We ran r²SCAN on ZnPt<sub>6</sub>Ti<sub>5</sub> (Immm) and found that its average volume of titanium atoms by Bader partitioning is 9.6 Å³, its average volume of platinum atoms by Bader partitioning is 20.4 Å³ and its average volume of zinc atoms by Bader partitioning is 11.5 Å³.
When Zn<sub>2</sub>Pt<sub>2</sub>LaCa (P-3m1) is calculated with r²SCAN, the average volume of calcium atoms by Bader partitioning is 13.5 Å³, the average volume of lanthanum atoms by Bader partitioning is 21.4 Å³, the average volume of platinum atoms by Bader partitioning is 29.7 Å³ and the average volume of zinc atoms by Bader partitioning is 17.3 Å³.